{"formula": "monoclinic HfO2", "sg": "P21/c", "case": "Zr on Hf's site next to interstitial O, charge -1, spin 1/2, about C1 symmetry, nucleus: Hf with 7 O at 2.05 to 2.24 Å, 3.18 Å from the atom with the most spin", "xc": "DFT-HSE06", "remark": "this charge is never the stable one; the isotropic part lacks core polarization", "isotropic ¹⁷⁷Hf hyperfine coupling a [MHz]": -10.8, "axial ¹⁷⁷Hf hyperfine coupling b (A∥ = a + 2b) [MHz]": -0.39}